Calculated properties

We ran hybrid DFT (HSE06) on a substitutional manganese impurity at the vanadium site (site 2 of 7) in CoV15 (Cmmm) (with 3.33% manganese) (remark: doubtful: it relaxed to a cell whose proportions differ from the given one's by over 8%) and found that its DOS within ~0.4 eV of EF is 0.903 states/eV per atom. We ran v2-sregTM on Ga substituting for Pt (site 2 of 2) in Fe6Pt2PdNi (P4mm) (25% Ga) and found that its DOS within ~0.4 eV of EF is 0.793 states/eV per atom, its spin polarisation in the vicinity of the Fermi level is -55.26 %, its net spin magnetisation per cell is 36.43 μ_B and its largest on-site spin moment is 2.917 μ_B. We ran DFT (r2SCAN) on a neutral vacancy on the molybdenum sublattice (next to 6 C) in Mo3NbC2N2 (P-6m2) (32-atom host supercell) and found that its DOS within ~0.4 eV of EF is 0.342 states/eV per atom. When a neutral Ga vacancy (8-fold site) in BaGa3Al4 (P4/mmm) (32-atom cell) is calculated with hybrid DFT (HSE06) (remark: doubtful), the DOS within ~0.4 eV of EF is 0.209 states/eV per atom. We ran DFT (r2SCAN) on Er substituting for Sn in Ti2Sn (P63/mmc) (25% Er) (remark: doubtful: the cells may be in different spin or electronic states, so their differences needn't come from the stated change) and found that its DOS within ~0.4 eV of EF is 0.887 states/eV per atom. When a neutral vacancy on the silver sublattice in AlCu2Ag (P4mm) (32-atom host supercell) is calculated with DFT-PBEsol, the DOS within ~0.4 eV of EF is 0.286 states/eV per atom. We ran DFT (LDA) on Mo2TaBC (Pmc21) and found that its DOS within ~0.4 eV of EF is 0.524 states/eV per atom. We ran OFR2 on Al2In2N3P (P3m1) and found that its DOS within ~0.4 eV of EF is 0.147 states/eV per atom. When YGa2 (P6/mmm) is calculated with SCAN, the DOS within ~0.4 eV of EF is 0.394 states/eV per atom. When a neutral I interstitial in RuI3 (P63/mcm) (24-atom cell) is calculated with DFT (LDA) (remark: doubtful: the cells may differ in a second way, such as a distortion that only some of them made, so their differences needn't come from the stated change), the DOS within ~0.4 eV of EF is 0.608 states/eV per atom. When a substitutional zirconium impurity at the calcium site in CaC6 (P63/mmc) (1 out of 8) is calculated with AM05, the DOS within ~0.4 eV of EF is 0.185 states/eV per atom. We ran DFT-PBEsol on Fe8Bi4SO17 (Pm) (remark: not the ground state; doubtful: the moment doesn't fit the electron count, so bands are partly filled on this k-mesh) and found that its DOS within ~0.4 eV of EF is 0.595 states/eV per atom, its spin polarisation in the vicinity of the Fermi level is -44.82 % and its largest on-site spin moment is 3.608 μ_B. We ran DFT (r2SCAN) on Ru substituting for Rh in Hf3RhCu2Al3 (P31m) (1 in 6) and found that its DOS within ~0.4 eV of EF is 0.588 states/eV per atom. We ran rev-vdW-DF2 on a substitutional lithium impurity at the copper site in L12 Cu3Pd (with 4.17% lithium) and found that its DOS within ~0.4 eV of EF is 0.390 states/eV per atom. When a neutral Al-on-Co antisite in Sc2CoAl3 (P63/mmc) (36-atom cell) is calculated with AM05, the DOS within ~0.4 eV of EF is 0.757 states/eV per atom. When a neutral vacancy on the tin sublattice in SnPd4Sc2Mg (R-3m) (32-atom host supercell) is calculated with DFT-PBEsol, the DOS within ~0.4 eV of EF is 0.524 states/eV per atom.